r2SCAN run on the Σ59 (7-13)[11-2] symmetric tilt grain boundary in diamond-cubic C finished: shortest C-C distance = 1.45 Å